First-principles data

Calculations on Bi substituting for Hg (3-fold site) in Cs2Hg3Sn2S8 [P-1] (1 in 6) with HSE06 (remark: doubtful: it includes the strain energy of another functional's geometry) yield an energy of substitution of 1.64 eV.

With r2SCAN, we obtain for Mn3P [Cmcm] (remark: not the ground state) a cell length a of 3.533 Å, a b of 16.25 Å, a lattice parameter c of 3.614 Å, a volumetric mass density of 6.267 g/cm^3, a mean nearest-neighbor separation of 2.381 Å and a separation of the closest pair of atoms of 2.369 Å. When Mn3P (I-4) is measured, the density is 6.7 g/cm³.

With GW (G₀W₀@r2SCAN), we obtain for Ge substituting for O in delafossite CuInO2 [R-3m] (1 in 26) a calculated maximum gap around the Fermi energy of 1.360 eV and a calculated ε(lowest unoccupied) − ε(highest occupied) of 1.360 eV.

Calculations on tetragonal Zn₄Ag₄Au₅ (110) [No. 87] (7.1 Å slab) with HSE06 (remark: doubtful) yield a mean density of states in a window of roughly ±0.2 eV centred on E_F of 0.234 states/eV per atom.